{"compound": "Ca6Li2N9", "space_group": "P-3m1", "method": "DFT (PBE)", "formation energy per atom [eV per atom]": -0.57}
{"compound": "FeCa2O4", "space_group": "I4/mmm", "method": "DFT (r2SCAN)", "formation energy per atom [eV per atom]": -2.55}
{"compound": "CoTeBr", "space_group": "P3m1", "method": "DFT (PBE)", "formation energy per atom [eV per atom]": -0.25}
{"compound": "TiFe2NiO6", "space_group": "R3", "method": "r2SCAN+U", "formation energy per atom [eV per atom]": -2.08}
{"compound": "Be3CuNa2P3", "space_group": "P-6m2", "method": "r2SCAN+rVV10", "formation energy per atom [eV per atom]": -0.41}
{"compound": "AuPt2B2", "space_group": "P6_3/mmc", "system": "no spin", "method": "DFT (r2SCAN)", "formation energy per atom [eV per atom]": 0.14}
{"compound": "TiMgSrO4", "space_group": "Pnma", "method": "DFT (r2SCAN)", "formation energy per atom [eV per atom]": -3.12}
{"compound": "KAsF6", "space_group": "R-3", "method": "hybrid DFT (HSE06)", "formation energy per atom [eV per atom]": -2.55}
{"compound": "Fe3Rb5Cl12", "space_group": "Fmm2", "method": "r2SCAN+U+rVV10", "formation energy per atom [eV per atom]": -1.72}
{"compound": "Fe3S4", "space_group": "Fd-3m", "method": "DFT (PBE)", "formation energy per atom [eV per atom]": -0.39}
{"compound": "CsSrBr3", "space_group": "Pnma", "method": "DFT (r2SCAN)", "formation energy per atom [eV per atom]": -2.29}
{"compound": "CoNbZr", "space_group": "Fddd", "method": "DFT (PBE)", "formation energy per atom [eV per atom]": -0.19}
{"compound": "TiHf2ScN5", "space_group": "Cm", "method": "r2SCAN+rVV10", "formation energy per atom [eV per atom]": -1.92}
{"compound": "Rh2Li3", "space_group": "Pnma", "method": "r2SCAN+rVV10", "formation energy per atom [eV per atom]": 0.00}
{"compound": "InPdCsF6", "space_group": "F-43m", "method": "DFT (r2SCAN)", "formation energy per atom [eV per atom]": -2.38}
{"compound": "Ni2TiAl", "space_group": "Fm-3m", "method": "DFT (PBE)", "formation energy per atom [eV per atom]": -0.62}
{"compound": "PbIrNa", "space_group": "P4/nmm", "method": "DFT (r2SCAN)", "formation energy per atom [eV per atom]": -0.05}
{"compound": "Ru2BaO6", "space_group": "P-31m", "method": "r2SCAN+rVV10", "formation energy per atom [eV per atom]": -1.69}
{"compound": "VTiCs2Cl6", "space_group": "P-3m1", "method": "r2SCAN+U", "formation energy per atom [eV per atom]": -2.01}
{"compound": "MnMgF6", "space_group": "Fm-3m", "method": "DFT (PBE)", "formation energy per atom [eV per atom]": -2.79}
{"compound": "Ba3As2S8", "space_group": "C2", "method": "DFT (r2SCAN)", "formation energy per atom [eV per atom]": -1.30}
{"compound": "Hg2As3Br", "space_group": "C2/c", "method": "r2SCAN+rVV10", "formation energy per atom [eV per atom]": -0.21}
{"compound": "Li7NS2", "space_group": "P-3m1", "method": "DFT (PBE)", "formation energy per atom [eV per atom]": -0.87}
{"compound": "double perovskite OsZnBa2O6", "method": "DFT (r2SCAN)", "formation energy per atom [eV per atom]": -2.15}
{"compound": "P3O5F3", "space_group": "P1", "method": "r2SCAN+D4", "formation energy per atom [eV per atom]": -2.27}
{"compound": "Rh3Ca2As", "space_group": "R-3m", "method": "DFT (r2SCAN)", "formation energy per atom [eV per atom]": -0.73}
{"compound": "SrNaN", "space_group": "P4/nmm", "method": "DFT (r2SCAN)", "formation energy per atom [eV per atom]": -0.20}
{"compound": "Bi2O2CN2", "space_group": "Fmmm", "method": "DFT (r2SCAN)", "formation energy per atom [eV per atom]": -0.43}
{"compound": "InSrCsSe3", "space_group": "Cmcm", "method": "DFT (PBE)", "formation energy per atom [eV per atom]": -1.29}
{"compound": "Cs2Co2O5", "space_group": "Cmce", "method": "r2SCAN+rVV10", "formation energy per atom [eV per atom]": -1.35}
{"compound": "HfGa2Cl6", "space_group": "P-31m", "method": "r2SCAN+rVV10", "formation energy per atom [eV per atom]": -1.55}
{"compound": "FeMn2Se4", "space_group": "I-42m", "method": "DFT (r2SCAN)", "formation energy per atom [eV per atom]": -0.60}